DFT results

pseudomorphic Mo overlayer on bare θ-TaN(0001)-Ta
functional: GGA-PBEsol
remark: the same calculation in r2SCAN+rVV10 missed its lab check on wetting
energy per atom to add ML 1, referenced to strain-free bulk metal (negative if wetting): 0.25 eV
formation energy per atom of monolayer 2 relative to the unstrained bulk metal: 0.13 eV
formation energy per atom of monolayer 3 relative to the unstrained bulk metal: 0.34 eV
energy per unit area to cover the bare substrate with one monolayer taken from the bulk metal: 0.53 J/m2
per-atom atomization energy of the first adsorbed monolayer, to free atoms and the bare substrate: 6.87 eV

amorphous indium zinc oxide with an atomic In:Zn ratio of 1:3, O atom (bonded to 1 In and 3 Zn at 1.93 to 2.12 Å), defect-free quenched configuration #4
functional: r2SCAN with semicore states
remark: such values missed their lab check; a learned potential made the glass
NQCC C_Q for ¹⁷O: -1.83 MHz

gas-phase negative ion formation via e⁻ + CoCl(CO)$_2$ → Co(CO)$_2$⁻ + Cl
functional: CCSD(T)//ωB97X-D3(BJ)
remark: not checked against measurements; a ground state's spin is unsure
0 K thermochemical threshold energy: 3.04 eV

substrate-free alpha-Ga$_2$O$_3$ film (R$\bar{3}$c corundum) with (0001) orientation and 10 layers of cations, Miller indices referred to a 5.0 × 5.0 × 13.4 Å cell, clean surface
functional: r2SCAN+rVV10
remark: not checked against measurements
effective coordination number in cation layer 1 from the surface, averaged over both faces: 4.3
effective coordination number in cation layer 2 from the surface, averaged over both faces: 5.9
effective coordination number in cation layer 3 from the surface, averaged over both faces: 5.7
effective coordination number in cation layer 4 from the surface, averaged over both faces: 5.7
effective coordination number in cation layer 5 from the surface, averaged over both faces: 5.7

splitting of surface-bound AlO into adsorbed aluminum and oxygen atoms on Ru(0001)
functional: r2SCAN+rVV10//rev-vdW-DF2
remark: the same calculation in rev-vdW-DF2 missed its lab check
intrinsic activation energy of the surface step, from the adsorbed reactant: 0.42 eV

β-Si3N4 (P63/m), interstitial Pt, with the pure elements as reservoirs
functional: rev-vdW-DF2 with HSE06 band edges
remark: a lower state may be missing; not checked against measurements
defect formation energy at mid-gap: 4.12 eV
ground-state defect charge for E$_F$ − E$_V$ = E$_g$/2: 0.00 e

La substituting for Ti in a TiN(001)/monoclinic ZrO$_2$(010)/TiN(001) stack carrying 5.5 extra O atoms per nm², interface 1, first electrode layer from the oxide, 5 nitrogen and 1 oxygen neighbours, N = 9.2×10¹³ cm⁻²
functional: LAK
remark: one site in one model; not checked against measurements
E$_{form}$ at the electrode E$_F$ vs. dhcp La and hcp Ti: 1.36 eV

amorphous SiO2 with 4.1 OH per nm², band of the antisymmetric deformation of CH3 bonded to Si (4 modes per cell) at the reacting site after the step O-H* + O-SiMe2(NMe2)* → (O)2SiMe2* + HNMe2 (earlier: SiMe2(NMe2)2 binds at O-H and loses NMe2 as HNMe2), 1.5 nm² cell
functional: r2SCAN+rVV10
remark: not checked against measurements; one small patch, and a learned potential made the glass; the product may have lower forms
IR intensity per cell with the field normal to the surface: 4.4 km/mol

gas-phase reaction [ZrH4]2 → 2 ZrH4
functional: PBE0-D3(BJ)
remark: not checked against measurements
ΔH$_{diss}$(298 K): 193.8 kJ mol⁻¹
entropy change of the reaction at 298 K and 1 bar: 131 J/(mol K)

Al(CH$_3$)$_2$_ads + MoBr$_4$_ads → Al(CH$_3$)$_2$Br_ads + MoBr$_3$_ads over Mo(110)
functional: optB88-vdW//rev-vdW-DF2
remark: the same calculation in rev-vdW-DF2 missed its lab check; only an estimate, as no saddle converged; a reactant or product has no intact minimum
activation energy E$_a$ (reference: reactants adsorbed separately): 0.79 eV

Cu in place of one Si atom 5.0 Å below the Ni/Si-terminated NiSi(010) surface, axes b < a < c
functional: r2SCAN+rVV10 on rescaled rev-vdW-DF2 geometries
remark: the same calculation in rev-vdW-DF2 missed its lab check on pure metals
E$_{sub}$ (Cu replacing Si, solid Cu and Si as references): 1.31 eV

homogeneous gas reaction in which Mo(CO)₅ oxidatively adds CH₃OH to afford MoH(CH₃O)(CO)₅
functional: r2SCAN-D4//ωB97X-D3(BJ)
remark: the same calculation in ωB97M-V missed its lab check on transition metals' reaction enthalpies
enthalpy of reaction at 298 K: 16.8 kJ mol⁻¹

aqueous SiCl$_3$-Cl + HF$_2$⁻ reaction (Si-Cl bond broken), 3 additional explicit water molecules, 1 M etchant, associative mechanism
functional: LC-ωPBE-D3(BJ)/SMD//B3LYP-D4
remark: this method missed its lab check
ΔG‡ at 25 °C (maximum rise in G from the reactants or any prior minimum): 50.6 kJ mol⁻¹
common logarithm of the transition-state theory (TST) rate per bond per second in 1 molar etchant at 25 °C: 3.9

isolated B⁰–Lu⁰ atom pair, most stable electronic state found within the spin-unrestricted approach
functional: scalar-relativistic MP2
remark: unlike r2SCAN's
N$_α$ − N$_β$ at R = 0.2 Å: 2

the aqueous equilibrium C5H2F6O2 ⇌ C5HF6O2⁻ + H⁺, ligand, in any protonation state: hexafluoroacetylacetonate
functional: LC-ωPBE-D3(BJ)/SMD//B3LYP-D4 with no outer waters and a literature proton hydration energy
remark: the same calculation in ωB97M-V/SMD missed its lab check; the method's mean absolute error on like measurements is 3.8 log units
acid dissociation constant (pKa) at 25 °C: 2.3

third transition state for Si–N bond cleavage by aqueous OH⁻ in the silicon nitride cluster model SiF$_3$-NH$_2$, 3 further explicit waters, etchant at 1 mol/L, associative path; at this point: H transfer
functional: ωB97M-V/SMD//B3LYP-D4
Si-N Wiberg bond order (bond to the leaving group): 0.56
IAO atomic charge at the Si centre: 1.98 e
IAO partial charge of the leaving nitrogen atom: -0.91 e

a Si dangling bond (backed by three O) near the interface of SiO2 on Si(001) (model 2), 2.6 Å into the amorphous SiO2 from interface 1, total charge 0, reaction: among the atoms of Si• + HCl, a step that breaks H-Cl and Si-H and forms Si-H and Si-Cl
functional: r2SCAN+rVV10
remark: one path at one site in one model; not checked against measurements
energy of reaction (final minus initial state): 0.49 eV

ZrAu$_3$ (Pmmn), with lattice parameters ordered a < b
functional: r2SCAN+SOC + Boltzmann transport
remark: the same calculation in r2SCAN missed its lab check
a-axis phonon-limited resistivity at 673 K: 91.0 μΩ cm
ρ$_{ph}$ along the b axis at 673 K: 57.5 μΩ cm
c-axis phonon-limited resistivity at 673 K: 110 μΩ cm
directionally averaged electron-phonon resistivity at 673 K: 80.1 μΩ cm

bare (111)-oriented silver surface, ordered monolayer of the thiol C12H26S (R-SH → RS* + ½ H2, R = dodecyl), grafting density 4.63 molecules/nm², 1 per simulation cell
functional: rev-vdW-DF2
remark: this kind of calculation missed its lab check; without the metal adatoms that real thiolates bind; such changes were mostly too negative
ΔΦ: -0.58 eV

an isolated pair of neutral He and Sc atoms, lowest electronic state found, head-on collision, by centre-of-mass energy
functional: scalar-relativistic CCSD(T)
remark: not checked against measurements
r$_{min}$(E = 1 eV): 1.768 Å
r$_{min}$(E = 3 eV): 1.424 Å
r$_{min}$(E = 10 eV): 1.122 Å
r$_{min}$(E = 30 eV): 0.839 Å
r$_{min}$(E = 100 eV): 0.553 Å
r$_{min}$(E = 300 eV): 0.367 Å

carbon on the oxygen site near the interface of a-Al$_2$O$_3$ on a-InGaZnO$_4$, 1.2 Å from interface 1 on the amorphous InGaZnO$_4$ side
functional: TASK
remark: one site in one model; the glass itself may hold the carrier; includes a wider rearrangement of the stack; the same calculation in HSE06 missed its lab check
E$_t$ − E$_v$ (+4/0), a-InGaZnO$_4$: 2.23 eV

OH on AlN(0001) with 75% of top Al sites capped by NH$_2$ and 25% by NH$_3$, adsorbed without dissociation, 1.00/nm²
functional: ωB97M-V//r2SCAN+rVV10
remark: not checked against measurements; the slab has an unscreened polarization field
E$_{slab}$+ads − E$_{slab}$ − E$_{ads}$,free: -0.46 eV

the gas-phase dissociative ionization e⁻ + HfF2(NMe2) → HfF2 + NMe2⁺ + 2 e⁻
functional: B2GP-PLYP-D3(BJ)//ωB97X-D3(BJ)
remark: not checked against measurements; the spin-orbit correction may lower a closed shell slightly too much; a ground state's spin is unsure; the ion is taken intact, though it has a lower isomer
0 K thermochemical threshold energy: 12.83 eV

cyclo[C(CH$_2$CH$_3$)(SiI)CHCHCHCH](ad) → C2H5C5H4(ad) + SiI(ad) on CoSi$_2$(111) (Si-terminated)
functional: RPBE//rev-vdW-DF2
remark: not checked against measurements
surface reaction energy ΔE, each adsorbate in its own cell: -0.58 eV

interstitial O in a stack of amorphous Al2O3 between TaN(001) electrodes with 4.8 more O per nm², 8.8 Å from the electrode's outer plane at interface 2, in the amorphous Al2O3, 8.0×10¹³ per cm²
functional: r²SCAN
remark: one site in one model; includes a wider rearrangement of the stack; a lone defect's would differ; only one void was searched; not checked against measurements
E$_f$(E$_F$,electrode) relative to molecular O$_2$: -2.76 eV

amorphous TiO2 with 4.1 OH per nm², HfCl4 adsorbed on a full inhibitor layer of butylphosphonic acid (bound by BuPO3H2 + OH* → PC4H10O3* + H2O; 3.4 per nm²), 1.46 nm² cell, gas at 10 Pa
functional: transition-state theory on rev-vdW-DF2//r2SCAN+rVV10
remark: not checked against measurements; one patch of a glass that a learned potential made; with estimated vibrations
log10 of the equilibrium fractional coverage of the molecular (non-dissociated) precursor state at 250 °C, ignoring its reactions: -0.5

one Zr atom on free-standing monolayer 1T-HfS2 with two S vacancies, one in each face and as close as they can be
functional: HSE06+rVV10 on r2SCAN+rVV10 geometries
remark: the same calculation in r2SCAN+rVV10 missed its lab check; includes a lasting relaxation of the sheet; a site away from the opening is lower
E$_{sheet}$ + E$_{free}$ atom − E$_{sheet}$+atom at the most stable site: 5.97 eV
most favorable site energy, adatom on the perfect sheet as reference: -0.97 eV

the reaction HF* → F* + H* on Rh(111)
functional: harmonic transition-state theory on rev-vdW-DF2
remark: this method missed its lab check on barriers
log10 of the forward rate constant in s⁻¹ at 200 °C: 7.2
log10 of the forward rate constant in s⁻¹ at 300 °C: 8.0
log10 of the forward rate constant in s⁻¹ at 400 °C: 8.5
log10 of the reverse reaction rate per site in s⁻¹ at unit coverages and 300 °C: 7.4
log10 of the reactive sticking probability at 300 °C: -3.9

zinc-blende BP (F-43m), Zr on B's site, charge +1, Zr relaxed off the site
functional: r²SCAN
Zr displacement from the ideal lattice site: 0.88 Å

surface reaction TiBr(ads) → Ti(ads) + Br(ads) on Si-terminated C49-phase TiSi$_2$(021) (a < c < b setting)
functional: r2SCAN+rVV10//rev-vdW-DF2
remark: this method puts whole depositions too far uphill
surface reaction energy ΔE, each adsorbate in its own cell: 0.61 eV

one P atom replacing one Al atom 5.7 Å under the Al-terminated (100) face of NiAl
functional: rev-vdW-DF2
remark: this method missed its lab check on pure metals; the clean slab may be magnetic; run without spin, though it may be magnetic
ΔE$_{sub}$ (P from PH$_3$(g) − 3/2 H$_2$(g), Al to Al(s)): 0.87 eV

bare Si(100), with buckled dimers (p(2×2)), surface Si atom (bonded to 4 Si; 1.0 Å below the adsorbate-free surface's top heavy atom; one of 2 alike) beside intact adsorbed SOCl2, coverage 0.85 per nm²
functional: r2SCAN+rVV10
remark: at best metastable, as a reacted form is lower; a bond of the surface opens
minimum Si–Si bond length: 2.29 Å
Si-Si bond length (max): 2.50 Å